{"formula": "interstitial B atom beneath the NiSi2(111) surface with Si termination", "case": "2.0 × 10¹⁴ B atoms/cm², most stable position down to a depth of 2.58 Å", "xc": "r2SCAN+rVV10 on rescaled rev-vdW-DF2 geometries", "remark": "the same calculation in rev-vdW-DF2 missed its lab check on pure metals; a host atom moved far off its site; metastable, as a structure with a displaced host atom lies lower", "boron absorption energy (gas reference: BH3 minus 3/2 H2, negative for exothermic uptake) [eV]": 1.68, "relative energy (on-surface boron taken as zero) [eV]": 0.72}
{"formula": "bare Cu(111)", "case": "one impact of a neutral 75 eV Ar atom, incident along the normal, aimed at a point 0.1 Å from the middle of the widest gap between the top atoms, on a line that passes 1.36 Å from Cu at the top and 1.47 Å from Cu at the top, slab at 0 K, depths below the host's highest atom, negative above it", "xc": "r2SCAN molecular dynamics", "remark": "one trajectory, not a mean", "kinetic energy of the substrate at t = 345.6 fs [eV]": 11.00, "kinetic energy of the substrate at t = 387.5 fs [eV]": 10.62}
{"formula": "surface reaction CH3NC(CH3)NCH_ads → CH3CNCH_ads + CH3N_ads at the Co/Si-terminated (110) surface of CoSi2", "xc": "RPBE//rev-vdW-DF2", "remark": "not checked against measurements", "reaction energy E_rxn, non-interacting separate adsorbates [eV]": -0.31}
{"formula": "Si-O bond breaking by acid hydrolysis (H3O⁺, aqueous) in the Si(OSiH3)F2-OSiH3 cluster model of SiO2", "case": "microsolvated by 2 extra waters, 1 mol/L etchant, associative route", "xc": "DLPNO-CCSD(T)/CBS//B3LYP-D4 plus ωB97M-V/SMD solvation", "remark": "this method missed its lab check; a lower path may exist; probably too high, as the hydronium must stay beside the bond", "maximum Gibbs energy rise from the reactants or any minimum to a later transition state at 25 °C [kJ/mol]": 91.8, "log10 of the Eyring rate constant per bond (s⁻¹) at 25 °C and 1 M etchant": -3.3}
{"formula": "P63mc ZnO containing 2.6×10²¹ cm⁻³ of Mn_Zn substitutional defects (6.25% of Zn sites)", "case": "neutral dopants in a periodic supercell, undoped r2SCAN lattice parameters, without SOC", "xc": "DFT (r2SCAN)", "remark": "not checked against measurements; the valence band edge is ill-defined", "calculated mean energy of the lowest spin-majority Mn d level within the gap, measured from the valence-band maximum [eV]": 0.070, "calculated bottom of the lowest majority-spin Mn d level in the gap (above the valence band edge) [eV]": 0.00, "calculated upper edge of the lowest majority-spin Mn d gap state, relative to the VBM [eV]": 0.18, "filling of the lowest in-gap Mn d level (majority spin) [%]": 100, "share on Mn of the lowest majority-spin Mn d level in the gap [%]": 69}
{"formula": "baddeleyite (zirconium oxide)", "case": "vanadium-on-Zr substitution, charge +2, spin 1/2, about C1 symmetry, nucleus: O with 4 Zr at 2.15 to 2.30 Å, 2.54 Å from the atom with the most spin", "xc": "DD-PBE0 on HSE06 geometries", "remark": "a lower, rearranged state exists", "isotropic hyperfine interaction with the oxygen-17 nucleus [MHz]": -4.54, "axial component of the ¹⁷O hyperfine tensor, (A∥ − A_iso)/2 [MHz]": -3.79, "quadrupolar coupling constant χ of oxygen-17 [MHz]": -0.74, "atomic spin population (Voronoi partitioning) [electrons]": 0.019}
{"formula": "4H-SiC", "sg": "P63mc", "case": "As on Si's site next to interstitial H, on the hexagonal site of Si, net spin 0 μB at charge +2 and 1 μB at charge +1, in a metastable form at charge +1", "xc": "DD-r2SCAN", "remark": "one charge is never the lowest (negative U); the pair isn't bound at some charges", "(2+/+) double donor level above the valence band [eV]": 2.13, "(2+/+) double donor level below the conduction band [eV]": 1.37}
{"formula": "clean Si(100)-p(2×2) with buckled dimers", "case": "C atom (bonded to 2 H, N and C; one of 6 alike) of intact adsorbed Ta(NtBu)(NEt2)3, areal coverage of 0.42 per square nanometer", "xc": "PBEsol ΔSCF on r2SCAN+rVV10 geometries", "remark": "not checked against measurements; at best metastable, as a reacted form is lower", "core-level C 1s binding-energy shift (relative to C bonded to 2 H, N and C in gaseous Ta(NtBu)(NEt2)3, a mean over 6 such atoms) [eV]": -0.34}
{"formula": "alpha-quartz germanium oxide", "case": "F-on-O substitution paired with a F-on-O substitution (F_O–F_O), charge +1, spin 1/2, about C1 symmetry, nucleus: O with 3 Ge at 1.82 to 2.08 Å, 2.08 Å from the atom with the most spin", "xc": "hybrid DFT (HSE06)", "remark": "this charge is never the stable one", "smallest-magnitude principal value of the ¹⁷O hyperfine tensor [MHz]": -104, "¹⁷O HFC principal value A_ii (second largest in magnitude) [MHz]": -105, "¹⁷O principal hyperfine coupling constant (largest in magnitude) [MHz]": -144, "core contribution to the ¹⁷O Fermi contact term [MHz]": 8.86}
{"formula": "GaN(0001) at θ(Cl) = 0.75 ML with respect to top-layer Ga", "case": "top Ga atom (originally bonded to 3 N and 2 Cl) carrying 2 tfac (the surface has 2 Cl fewer; tfac = trifluoroacetylacetonate), 1.05 nm² surface cell", "xc": "r2SCAN+rVV10", "remark": "a state may be metastable; crowded by its periodic images; the polar slab has an unscreened field", "Bader charge q of the gallium atom [e]": 1.96, "summed ligand Bader charge [e]": -1.32, "outward displacement of the Ga atom [Å]": 3.32, "bond length from the Ga atom to its nearest bonded surface atom [Å]": 2.35, "remaining back-bond count of the Ga atom to the surface": 2}
{"formula": "phosphorus in place of an nickel atom in amorphous Ni60Nb40", "case": "averaged over the different sites", "xc": "RPBE on r2SCAN geometries", "remark": "not checked against measurements; a learned potential made the glass; some hops differ from the host atom's; only 2 sites gave a value; sites were chosen for an easy hop of the host's atom", "attractive interaction energy with a neighbouring Ni vacancy (negative if repulsive) [eV]": 0.17}
{"formula": "Si on Hf's site near the interface of monoclinic HfO2(001) on amorphous SiO2", "case": "3.9 Å into the monoclinic HfO2 from interface 1, at a site bonded to 7 O", "xc": "hybrid DFT (HSE06)", "remark": "one site in one model; includes a wider rearrangement of the stack; involves a charge at which the stack's own anions bond to each other; this method missed its lab check", "effective Hubbard correlation energy U of the defect at charge +1 [eV]": -0.31}